Within r²SCAN+rVV10, Ag2HgSiTe4 (space group I-4) is found to have a volume of 31.0 Å³ per atom.

Within r²SCAN, rhombohedral NaSmO2 (space group R-3m) is found to have a volumetric mass density of 5.78 g/cm3 and an E_compound − E_competing phases of 31 meV atom⁻¹.

Within r²SCAN, cubic AlMo4Se8 (space group F-43m) is found to have a volumetric mass density of 6.43 g/cm3, an E_compound − E_competing phases of 8 meV atom⁻¹ and a cohesive energy per atom of 4.31 eV per atom.

The H(i) defect in orthorhombic diruthenium trisilicide was studied in the study of a defect (r²SCAN, against HSE06's band edges), where its E_f(defect) at EF = (EV + EC)/2 for the most favorable chemical potentials equals 1.18 eV.